First-principles data

GeO4Si (space group Cmmm, no. 65) was studied in vdW-DF2, where its mean atomic volume equals 9 Å3/atom.

Within r²SCAN, C5GeSi2 (space group Cm, no. 8) (under uniaxial strain of -2% in the [100] direction) is found to have a mean atomic volume of 9 Å3/atom.

AgPd2Sn (space group R3m, no. 160) was studied in PBE, where its DOS near EF (about ±0.2 eV) equals 0.340 states/eV per atom.

Within PBEsol, In2NP (space group P3m1, no. 156) (remark: without LO-TO splitting) is found to have a maximum zone-center phonon frequency (no LO-TO splitting) of 486 cm^-1.

Within r²SCAN, Se3W (space group P-42_1m, no. 113) (remark: doubtful: it includes the strain energy of another functional's geometry) is found to have an E_form of -0.1 eV per atom.

Within r2SCAN+D3(BJ), MoSe8TiW2 (space group Pmm2, no. 25) (biaxially strained by +1% in the (010) plane) is found to have a DOS near EF (about ±0.4 eV) of 0.246 states/eV per atom, an E(ε) − E(0) of 2.554 meV/atom and an average in-plane stress (σxx + σyy)/2 (tensile > 0) of 2.089 GPa.

Within PBE+D3, BiLu2P (space group R-3m, no. 166) is found to have a DOS near EF (about ±0.2 eV) of 0.297 states/eV per atom and a ⟨vF⟩ of 5.756 10⁵ m/s.

Within WC, Al2CNZr4 (space group P-31m, no. 162) is found to have a DOS near EF (about ±0.4 eV) of 0.361 states/eV per atom.

Within GFN1-xTB (tight binding), AlGa5P5Sb (space group P3m1, no. 156) is found to have an elastic constant C44 of 25.51 GPa.

A sheet of InGaS2 (+1% biaxial strain in its plane) was studied in RPBE (remark: doubtful), where its EA equals 4.7 eV.

cubic Laves phase Cr2Nb (biaxially strained by -2% in the (111) plane) was studied in PET-OMat-S (machine-learned potential), where its E(ε) − E(0) equals 9.700 meV/atom and its average in-plane stress (σxx + σyy)/2 (tensile > 0) equals -5.652 GPa.

CrFeNb2 (space group P4/mmm, no. 123) was studied in PBE, where its E_form equals 0.0 eV per atom.

Within LDA, Sc2Ge2Te5 (space group P-3m1) (-3% biaxial strain in the (0001) plane, other dimensions held) is found to have a directionally averaged hole effective mass (harmonic mean) of 0.643 mₑ, an E(ε) − E(0) of 18.31 meV/atom and an average in-plane stress (σxx + σyy)/2 (tensile > 0) of -3.861 GPa.

Within r²SCAN, NiPt (space group P-6m2, no. 187) is found to have a mean atomic volume of 13 Å3/atom.

Within WC, B2 CoGa (space group Pm-3m) (+1.6% uniaxial strain along [111]) is found to have a DOS near EF (about ±0.2 eV) of 0.637 states/eV per atom and a ⟨vF⟩ of 2.494 10⁵ m/s.

Within rev-vdW-DF2, Cr2Ge2O5 (space group P-3m1, no. 164) is found to have a density ρ of 5.235 g/cc, an average nearest-neighbor distance of 2.056 Å, a lattice parameter a of 2.924 Å, a unit-cell edge length c of 14.11 Å and an average distance from the Cr site to its 6 nearest neighbors of 1.946 Å.